Simulation summary

r2SCAN run on LuGa₅ (Cmmm) finished: crystallographic density Dx = 8.03 g cm⁻³, E_coh = 3.31 eV per atom, density of states at the Fermi level = 0.37 per eV per atom
r²SCAN+rVV10 run on Li₄OBr₂ (P-6) finished: crystallographic density Dx = 2.75 g cm⁻³, decomposition energy ΔEd (compound minus competing phases) = 117 meV atom⁻¹, E_coh = 3.49 eV per atom
PBEsol run on Pd₂BiSb (P-6m2) finished: crystallographic density Dx = 10.67 g cm⁻³, density of states at the Fermi level = 0.47 per eV per atom
r²SCAN+D4 run on AgH₃F₄ (R-3) finished: crystallographic density Dx = 3.99 g cm⁻³
r2SCAN run on LiPdSi (F-43m) finished: crystallographic density Dx = 5.05 g cm⁻³, decomposition energy ΔEd (compound minus competing phases) = 244 meV atom⁻¹, E_coh = 3.77 eV per atom, density of states at the Fermi level = 0.43 per eV per atom
r2SCAN run on K₂ZnGeS₄ (I-4) finished: crystallographic density Dx = 2.84 g cm⁻³, decomposition energy ΔEd (compound minus competing phases) = 25 meV atom⁻¹, E_coh = 3.41 eV per atom
r2SCAN run on Li₂TaH₅ (R-3m) finished: crystallographic density Dx = 5.18 g cm⁻³, decomposition energy ΔEd (compound minus competing phases) = 36 meV atom⁻¹, E_coh = 3.14 eV per atom, density of states at the Fermi level = 0.12 per eV per atom
r2SCAN run on LaCuGa₃ (I4mm) finished: crystallographic density Dx = 7.18 g cm⁻³, decomposition energy ΔEd (compound minus competing phases) = -33 meV atom⁻¹, E_coh = 3.88 eV per atom, density of states at the Fermi level = 0.30 per eV per atom
r2SCAN run on SnWO4 (I41/a) finished: crystallographic density Dx = 7.05 g cm⁻³, E_coh = 5.71 eV per atom
r²SCAN+rVV10 run on Pt₂TeCl₂ (Ibam) finished: crystallographic density Dx = 7.86 g cm⁻³, E_coh = 3.97 eV per atom
r2SCAN run on cotunnite-type zirconia finished: crystallographic density Dx = 6.74 g cm⁻³, decomposition energy ΔEd (compound minus competing phases) = 89 meV atom⁻¹, E_coh = 7.44 eV per atom; vs experiment: ZrO2 (monoclinic, P21/c): density 5.73 g/cm³; ZrO2 (phase not stated): cohesive energy 7.7 eV per atom (heat of atomization, solid oxide)
r2SCAN run on YbAgGe (P-62m) finished: crystallographic density Dx = 9.49 g cm⁻³, decomposition energy ΔEd (compound minus competing phases) = -18 meV atom⁻¹, E_coh = 3.49 eV per atom, density of states at the Fermi level = 1.73 per eV per atom; vs experiment: density 9.801 g/cm³ (ZrNiAl type, 298 K, from lattice constants)